DFT results

| formula | symmetry | system | functional | remark | result | measured |
|---|---|---|---|---|---|---|
| As2S2Se | R-3m, No. 166 | -0.75% biaxial strain in the (0001) plane | rev-vdW-DF2 | - | strain-induced change in total energy 1.019 meV/atom; direction-averaged in-plane stress σ_ip (positive for tension) -0.998 GPa | - |
| NbIr | P2/m, No. 10 | - | r²SCAN | - | theoretical density 14.87 g/cm3; avg. NN distance r_NN 2.761 Å; a-axis lattice constant 4.879 Å; cell length b 2.845 Å; cell parameter along the c axis 7.120 Å; lattice parameter β (conventional cell) 104.8 deg | NbIr (L1_0, P4/mmm): density = 15.2 g/cm³ |
| BaRh2Sn | P63/mmc, No. 194 | - | GGA-PBEsol | - | mean atomic volume 24.6 Å3/atom | - |
| PbSnZn2S4 | R3m, No. 160 | - | GGA-PBEsol | - | heat of formation -0.47 eV/atom | - |
| CrFe2Rh | I4/mmm, No. 139 | - | GGA-PBEsol | doubtful | heat of formation 0.01 eV/atom | - |
| GeSiC | P-3m1, No. 164 | - | r2SCAN+rVV10 | - | D(E) averaged from about 0.2 eV below to about 0.2 eV above E_F 0.164 states/eV per atom | - |
| PoBiBr | P3m1 | +3% uniaxial strain along [11-20], other dimensions held | LDA | - | calculated direct gap E_g,dir 0.614 eV | - |
| K2Ba2SbBi | P4mm | - | r²SCAN | - | calculated direct gap E_g,dir 1.035 eV | - |
| Y3Al | Pm-3m | - | HSE | - | calculated bandgap 0.00 eV | - |
| TiMo5 | P-3m1 | - | HSE12s | - | D(E) averaged from about 0.2 eV below to about 0.2 eV above E_F 0.478 states/eV per atom | - |
| La3IrNi2Pb3 | P-62m, No. 189 | -2.25% biaxial strain in the (0001) plane, other dimensions held | LAK | - | D(E) averaged from about 0.2 eV below to about 0.2 eV above E_F 0.419 states/eV per atom | - |
| SrLaZn2Si2 | P-3m1, No. 164 | - | r²SCAN | - | a-axis lattice constant 4.235 Å; cell parameter along the c axis 8.950 Å; theoretical density 4.938 g/cm3; avg. NN distance r_NN 2.731 Å | - |